Sr₂CoRuO₆ (C2/m) | r2SCAN+U | electron effective mass perpendicular to the ab plane 0.85 m₀ | conduction-band effective mass along b 4.2 m₀ | electron effective mass me* along the a direction 24 m₀
CsFePaO₅ (C2/c) | r2SCAN+U | conduction-band effective mass at 15° from the a axis 0.70 m₀ | conduction-band effective mass along b 0.79 m₀ | effective mass of electrons at an angle of 15° to the normal of the ab plane 1.9 m₀